Calculated properties

At the r²SCAN level, monoclinic Sr3Hg2P4 (C2/m, monoclinic) shows a minimum first-shell distance around P of 2.228 Å and a distance from P to its farthest first-shell neighbor of 3.179 Å.
According to r²SCAN, Ni8As2P (C2/m) has a minimum first-shell distance around P of 2.244 Å and a distance from P to its farthest first-shell neighbor of 2.283 Å.